[B1WC] Ba₃SrGe₂O₆ (P3̄m1, no. 164), +2% (101̄0) biaxial strain, out-of-plane dimension fixed: calculated electronic band gap = 3.12 eV
[r2SCANh] Ge4Zn2O4Br3Cl (P1), at 4 GPa: calculated electronic band gap = 3.04 eV